First-principles data

compound	space group	case	theory	result
Pt₆ZnSb	Fm3̄m	-	PBEsol	D(E) averaged from about 0.4 eV below to about 0.4 eV above EF 0.548 states/eV per atom
chromium disulfide	R3m	neutral Cr monovacancy, periodic cell with 48 atoms	rVV10	mean outward displacement of first-shell atoms from the defect site -0.067 Å; displacement d_max of the most displaced host atom 0.092 Å